Calculated properties

HSE06 with r²SCAN's spin-orbit shift predicts that monolayer MoxW1−xS2 (x = 0.5) stacked on monolayer PtSe2 has a computed energy gap of PtSe2 of 1.74 eV and a computed energy gap of Mo0.5W0.5S2 of 2.05 eV.
HSE06 with r²SCAN's spin-orbit shift gives monolayer WS2 stacked on monolayer MoxW1−xSe2 (x = 0.25) a computed energy gap of Mo0.25W0.75Se2 of 1.74 eV and a computed energy gap of WS2 of 2.04 eV.
HSE06 with r²SCAN's spin-orbit shift gives monolayer LaOI stacked on monolayer MoS2 a computed energy gap of MoS2 of 2.07 eV and a computed energy gap of LaOI of 4.50 eV.
HSE06 with r²SCAN's spin-orbit shift predicts that monolayer MoTeS stacked on monolayer WSSe has a computed energy gap of WSSe of 1.90 eV and a computed energy gap of MoTeS of 1.49 eV.
HSE06 with r²SCAN's spin-orbit shift predicts that MoTe2 on PdSe2 has a computed energy gap of PdSe2 of 2.25 eV and a computed energy gap of MoTe2 of 1.37 eV.
HSE06 with r²SCAN's spin-orbit shift predicts that monolayer MoSe2 stacked on monolayer ZrSe2 has a computed energy gap of ZrSe2 of 1.08 eV and a computed energy gap of MoSe2 of 1.79 eV.
HSE06 with r²SCAN's spin-orbit shift gives SnS2 on antimonene (remark: unreliable, as it has next to no gap) a computed energy gap of antimonene of 1.47 eV and a computed energy gap of SnS2 of 2.46 eV.
HSE06 with r²SCAN's spin-orbit shift predicts that monolayer CF stacked on monolayer HfS2 has a computed energy gap of HfS2 of 2.01 eV and a computed energy gap of CF of 4.91 eV.
HSE06 with r²SCAN's spin-orbit shift predicts that monolayer MgI2 stacked on monolayer CdI2 has a computed energy gap of CdI2 of 3.12 eV and a computed energy gap of MgI2 of 4.25 eV.
HSE06 with r²SCAN's spin-orbit shift gives monolayer PtSe2 stacked on monolayer WS2 a computed energy gap of WS2 of 2.04 eV and a computed energy gap of PtSe2 of 1.74 eV.
HSE06 with r²SCAN's spin-orbit shift predicts that monolayer MoxW1−xS2 (x = 0.75) stacked on monolayer In2Se3-tet has a computed energy gap of In2Se3-tet of 1.50 eV and a computed energy gap of Mo0.75W0.25S2 of 2.06 eV.
HSE06 with r²SCAN's spin-orbit shift gives monolayer WSeTe stacked on monolayer BiI3 (remark: unreliable, as it has next to no gap) a computed energy gap of BiI3 of 2.16 eV and a computed energy gap of WSeTe of 1.49 eV.